{"formula": "hexagonal Au₂CuSn₃", "sg": "P6₃/mcm, No. 193", "xc": "DFT (r2SCAN)", "density of states within about 0.4 eV of the Fermi level [states/eV per atom]": 0.333}
{"formula": "tetragonal tungsten digermanide", "sg": "I4/mmm, No. 139", "xc": "DFT-LDA", "density of states within about 0.4 eV of the Fermi level [states/eV per atom]": 0.271}
{"formula": "tetragonal Bi₂Pd", "sg": "I4/mmm, No. 139", "case": "neutral bismuth vacancy (V_{Bi}), supercell of 27 atoms", "xc": "DFT-LDA", "density of states within about 0.4 eV of the Fermi level [states/eV per atom]": 0.369}
{"formula": "Si2CGe", "sg": "P3m1", "xc": "rev-vdW-DF2", "density of states within about 0.4 eV of the Fermi level [states/eV per atom]": 0.206}
{"formula": "monoclinic Pt₂S₂SeTe", "sg": "Pm, No. 6", "case": "neutral selenium self-interstitial (Seᵢ), supercell of 24 atoms", "xc": "PBE+D3(BJ)", "remark": "doubtful: the k-mesh, or the interpolation on it, may be too coarse", "density of states within about 0.4 eV of the Fermi level [states/eV per atom]": 0.289}
{"formula": "Heusler TiFe₂Sn", "case": "aluminum at the tin position (Al_{Sn}), 25% Al-doped", "xc": "DFT-LDA", "density of states within about 0.4 eV of the Fermi level [states/eV per atom]": 0.488}
{"formula": "NiAs-type PtSn", "sg": "P6₃/mmc, No. 194", "case": "neutral platinum vacancy (V_{Pt}), supercell of 32 atoms", "xc": "DFT (PBE)", "density of states within about 0.4 eV of the Fermi level [states/eV per atom]": 0.408}
{"formula": "orthorhombic ZrV₂Si₆", "sg": "C222, No. 21", "xc": "DFT (r2SCAN)", "density of states within about 0.4 eV of the Fermi level [states/eV per atom]": 0.325}
{"formula": "monoclinic W₂MoGeSi₅", "sg": "Cm, No. 8", "case": "neutral antisite germanium on the silicon sublattice (Ge_{Si}) (next to 1 Mo, 5 Si and 4 W), supercell of 27 atoms", "xc": "r²SCAN+SOC", "density of states within about 0.4 eV of the Fermi level [states/eV per atom]": 0.115}
{"formula": "tetragonal HfNbTi₂O₈", "sg": "P422, No. 89", "xc": "AM05", "remark": "doubtful", "density of states within about 0.4 eV of the Fermi level [states/eV per atom]": 0.318, "spin polarisation near the Fermi level [%]": 56.66}
{"formula": "antiperovskite Sc3InC", "sg": "Pm-3m", "xc": "DFT-LDA", "remark": "doubtful: the average over energy may be far from the value at the Fermi level itself, and can even change the other way", "density of states within about 0.4 eV of the Fermi level [states/eV per atom]": 0.338}
{"formula": "HfZrTiN3", "sg": "P3m1", "case": "S substituting for N (next to 3 Hf and 3 Zr), 16.7% S", "xc": "DFT (PBEsol)", "density of states within about 0.4 eV of the Fermi level [states/eV per atom]": 0.353}